- LiBa5Nb4O15 (R-3m): r²SCAN formation energy -3.1 eV per atom
- AgZnInS3 (Cm): r²SCAN+rVV10 formation energy -0.7 eV per atom
- Ti2MoGe2 (P4/mbm): PBEsol formation energy -0.6 eV per atom
- Tm4Pd3Ge (Pmm2): r²SCAN formation energy -1.0 eV per atom